Simulation summary

HSEsol predicts that Ag3SrBa2O6 in C2/m, no. 12 has a calculated band gap of 0.0 eV.

PET-OMat-S (machine-learned potential) gives Au substituting for Ge in hexagonal-diamond Ge in P63/mmc (1 in 48) a substitution energy of 1.0 eV.

r2SCAN predicts that a neutral vacant oxygen site (4-fold site) in GaFeCaO4 in Cmcm, no. 63 (calculated in a cell of 28 atoms) (remark: doubtful: the moment doesn't fit the electron count, so bands are partly filled on this k-mesh) has a net spin moment of the cell of 1.276 μB and a largest spin moment on one atom of 3.826 μB.

PBEsol predicts that PtCs2F4BrCl in I4mm, no. 107 has a volume of 23 Å³/atom.